[PBEsol] fluorite-type LaH₂ (space group Fm-3m), (110) surface, 9.9 Å film: film thickness measured between the outermost atomic centers = 7.837 Å, minimum interatomic distance = 2.289 Å
[PBEsol] YbH2 (space group Pnma), (110) surface, 7.4 Å film: film thickness measured between the outermost atomic centers = 7.375 Å, minimum interatomic distance = 2.113 Å
[PBEsol] PbHCl (space group P6₃/mmc), (11-20) surface, 3.9 Å film: film thickness measured between the outermost atomic centers = 1.714 Å, minimum interatomic distance = 1.939 Å
[LDA] tetragonal rutile VO₂, (100) surface, 4.5 Å film: film thickness measured between the outermost atomic centers = 4.161 Å
[PBE] ScH₂Cl (space group P6/mmm), (11-20) surface, 3.6 Å film: film thickness measured between the outermost atomic centers = 2.300 Å, minimum interatomic distance = 1.932 Å
[PBE] gamma-ZrH, (101) surface, 8.2 Å film: film thickness measured between the outermost atomic centers = 7.076 Å, minimum interatomic distance = 1.988 Å
[PBE] rock-salt NiH, (001) surface, 7.4 Å film: film thickness measured between the outermost atomic centers = 5.933 Å, minimum interatomic distance = 1.788 Å
[PBEsol] YSeH (space group P-6m2), (11-20) surface, 7.6 Å film: film thickness measured between the outermost atomic centers = 6.040 Å, minimum interatomic distance = 2.051 Å
[PBEsol] FeCo2 (space group P-6m2), (11-20) surface, 7.3 Å film (remark: doubtful: the cells may differ in a second way, such as a distortion that only some of them made, so their differences needn't come from the stated change): film thickness measured between the outermost atomic centers = 6.443 Å
[PBEsol] fluorite-type TiH₂, (110) surface, 10.8 Å film: film thickness measured between the outermost atomic centers = 9.404 Å, minimum interatomic distance = 1.781 Å
[PBEsol] Li₂HCl (space group R-3m), (10-10) surface, 5.8 Å film: film thickness measured between the outermost atomic centers = 6.027 Å, minimum interatomic distance = 1.823 Å
[PBE] ordered Sr₀.₅Ca₀.₅H₂ (space group Pmn2₁), (100) surface, 9.3 Å film: film thickness measured between the outermost atomic centers = 8.434 Å, minimum interatomic distance = 2.160 Å
[PBEsol] B1 RbCl, (001) surface, 13.1 Å film: film thickness measured between the outermost atomic centers = 9.793 Å, minimum interatomic distance = 3.237 Å
[PBEsol] KH (space group Fm-3m), (001) surface, 22.4 Å film: film thickness measured between the outermost atomic centers = 19.64 Å, minimum interatomic distance = 2.776 Å
[PBE] TaNbCP (space group P-6m2), (11-20) surface, 6.1 Å film: film thickness measured between the outermost atomic centers = 5.028 Å
[r2SCAN] Cs₃HF₂ (space group Immm), (001) surface, 12.8 Å film: film thickness measured between the outermost atomic centers = 10.88 Å, minimum interatomic distance = 2.880 Å
[r2SCAN] TlBi (space group F-43m), (110) surface, 14.5 Å film: film thickness measured between the outermost atomic centers = 12.78 Å, minimum interatomic distance = 2.965 Å
[r2SCAN] Li3Ga2 (space group R-3m), (0001) surface, 4.6 Å film: film thickness measured between the outermost atomic centers = 3.961 Å
[PBEsol] PTaC₂ (space group R3m), (11-20) surface, 6.1 Å film: film thickness measured between the outermost atomic centers = 4.670 Å
[PBEsol] rock-salt RbH, (110) surface, 10.5 Å film: film thickness measured between the outermost atomic centers = 8.236 Å, minimum interatomic distance = 2.832 Å
[PBEsol] Hf₂CH (space group R-3m), (11-20) surface, 9.8 Å film: film thickness measured between the outermost atomic centers = 8.167 Å, minimum interatomic distance = 2.110 Å
[PBE] SrGa₂H₂ (space group P-3m1), (11-20) surface, 6.7 Å film: film thickness measured between the outermost atomic centers = 4.516 Å, minimum interatomic distance = 1.737 Å
[PBEsol] CaHF (space group F-43m), (110) surface, 11.5 Å film: film thickness measured between the outermost atomic centers = 9.708 Å, minimum interatomic distance = 2.219 Å
[LDA] HInO2 (space group Pmn21), (100) surface, 4.9 Å film: film thickness measured between the outermost atomic centers = 3.440 Å